Simulation summary

* Ni2AuInBi (P3m1), (11-20) surface, 8.7 Å film: DFT (LDA) density of states within about 0.2 eV of the Fermi energy 0.539 states/eV per atom
* ScSb, (001) slab, about 12 Å thick, with Gd for the outermost Sc: LDA (VWN) density of states within about 0.2 eV of the Fermi energy 0.206 states/eV per atom, degree of spin polarisation around EF 1.90 %, largest on-site spin moment 6.940 Bohr magnetons
* Ba2PdO3, (100) slab, about 10 Å thick, with Pb for the outermost Ba: DFT-PBEsol density of states within about 0.2 eV of the Fermi energy 0.277 states/eV per atom
* TaTiS2Se2 (C2/m), sheet, 1 layer: PBE+D3(BJ) density of states within about 0.2 eV of the Fermi energy 0.460 states/eV per atom